First-principles data

Crystal  Case  Functional  Remark  Result
amorphous Ga2O3  Ga atom (bonded to 4 O at 1.82 to 1.86 Å), defect-free, quenched sample 5  r²SCAN  such values missed their lab check; a learned potential made the glass  ⁷¹Ga quadrupole coupling constant (C_Q) 11.4 MHz; asymmetry parameter of the nuclear quadrupole interaction 0.73
a-GaZnO (Ga:Zn = 5:1)  Ga atom (bonded to 4 O; 2.97 Å from the defect) at interstitial H (charge -1; as H on metal; nearest metals Ga at 1.5 Å, Ga at 2.4 Å, Ga at 2.6 Å, Ga at 3.0 Å and Ga at 3.1 Å)  HSE06 on r2SCAN geometries  such values missed their lab check; a learned potential made the glass; usually not the lowest form at this charge  ⁷¹Ga quadrupole coupling constant (C_Q) 11.3 MHz
amorphous InGaZnO4 of low density (4.75 g/cm³)  Ga atom (bonded to 5 O; to 4 O without the defect; 3.71 Å from the defect) at an O vacancy with one H 4.1 Å away (charge +1; as H on metal; the missing O was bonded to 2 Ga and 1 Zn; the metals nearest to the vacant site are Zn at 2.0 Å, Ga at 2.5 Å, Ga at 3.3 Å, In at 3.6 Å and In at 3.7 Å)  HSE06 on r2SCAN geometries  such values missed their lab check; a learned potential made the glass; includes a lasting rearrangement of the glass; the sign means little, as η is near 1  ⁷¹Ga quadrupole coupling constant (C_Q) -21.6 MHz
a-GaZnO (Ga:Zn = 2:1)  Ga atom (neighbours O at 1.83, 1.86 and 1.87 Å; H at 1.57 Å; nearest metal Ga at 2.98 Å; 1.57 Å from the defect) at an O vacancy holding one H (charge -1; as H on metal; the missing O was bonded to 2 Ga and 1 Zn; nearest metals Ga at 1.7 Å, Zn at 2.0 Å, Ga at 2.5 Å, Zn at 3.0 Å and Ga at 3.1 Å)  HSE06 on r2SCAN geometries  such values missed their lab check; a learned potential made the glass; metals trap two of the electrons  ⁷¹Ga quadrupole coupling constant (C_Q) 16.3 MHz; asymmetry parameter of the nuclear quadrupole interaction 0.61
a-InGaO (In:Ga = 1:2)  Ga atom (with a share of the trapped electrons; neighbours O at 1.92, 1.94, 2.04 and 2.21 Å; nearest metal Ga at 2.64 Å; 1.66 Å from the defect) at an O vacancy (charge 0; the missing O was bonded to 1 In and 3 Ga; nearest metals Ga at 1.6 Å, Ga at 1.7 Å, Ga at 2.3 Å, In at 2.7 Å and Ga at 3.2 Å)  LAK on r2SCAN geometries  such values missed their lab check; a learned potential made the glass  ⁷¹Ga quadrupole coupling constant (C_Q) -18.3 MHz; asymmetry parameter of the nuclear quadrupole interaction 0.69
a-InGaZnO (In:Ga:Zn = 1:2:1)  Ga atom (bonded to 4 O at 1.80 to 1.94 Å), melt-quench model no. 6, without defects  HSE06 on r2SCAN geometries  such values missed their lab check; a learned potential made the glass  ⁷¹Ga quadrupole coupling constant (C_Q) -22.5 MHz
a-InGaZnO (In:Ga:Zn = 5:1:3)  Ga atom (bonded to 6 O at 1.88 to 2.22 Å), melt-quench model no. 6, without defects  HSE06 on r2SCAN geometries  such values missed their lab check; a learned potential made the glass  ⁷¹Ga quadrupole coupling constant (C_Q) 21.1 MHz
a-InGaZnO (In:Ga:Zn = 10:1:1)  Ga atom (bonded to 4 O; 2.41 Å from the defect) at interstitial H (charge -1; as a hydroxyl; nearest metals Ga at 2.4 Å, In at 2.6 Å, In at 2.7 Å, In at 2.7 Å and In at 3.2 Å)  HSE06 on r2SCAN geometries  such values missed their lab check; a learned potential made the glass; metals trap two of the electrons, and in HSE06 such forms are almost never as stable as charge +1; includes a lasting rearrangement of the glass  ⁷¹Ga quadrupole coupling constant (C_Q) -21.3 MHz